Simulation summary

a polar o-phase (Pca21) ZrO₂ (011) film with 16 layers of metal ions and vacuum on both sides (uncapped clean surfaces, c-axis polar, sides named for the polarization inherited from the bulk on cutting) was studied in LDA on r²SCAN+rVV10 geometries (remark: not checked against measurements), where its parent bulk phase energy with the monoclinic (P21/c) bulk set to zero equals 40.1 meV per cation.

Within r²SCAN+rVV10//rev-vdW-DF2, CHCHCHCHCC adsorbed on Si-terminated tetragonal WSi2(112) (remark: the same calculation in rev-vdW-DF2 missed its lab check; the surface itself rearranges) is found to have a ΔEf [CH₄(g)/H₂(g) reference] of 7.91 eV.

Within PBEsol ΔSCF on HSE06 geometries, an N atom (bonded to 2 Si at 1.73 to 1.75 Å and 1 Ga at 1.94 Å; 3.1 Å from the defect's centre; 1.2 Å into the amorphous Si3N4 from the interface at the Ga face (0001) of GaN) at an N vacancy (charge -1; 1.4 Å into the GaN from the interface at the Ga face (0001) of GaN) in a stack of GaN/Si₃N₄ heterostructure formed on the polar surfaces of GaN (remark: atoms' shifts narrowly missed their lab check; one small model of the interface) is found to have a N 1s chemical shift relative to the same atom in the absence of the defect of -0.62 eV, a N 1s core-level shift in the initial-state approximation, with respect to the same atom in the absence of the defect of -0.40 eV and a N 1s ΔBE, final-state part (with defect minus without, same atom) of -0.22 eV.

Within r²SCAN+rVV10, the reaction Hf(THF)* + 4 Cl* → Hf vacancy + HfCl4(THF)(g) at a top Hf atom (originally bonded to 4 O and 3 Cl) on chlorine-terminated m-HfO₂(1̄11) with a Cl surface density of 9.2 nm⁻² (lateral cell area of 1.31 nm²) (remark: not checked against measurements; includes the strain of a crowded layer; may include a rearrangement of the surface) is found to have a desorption energy of the volatile etch product of 1.93 eV.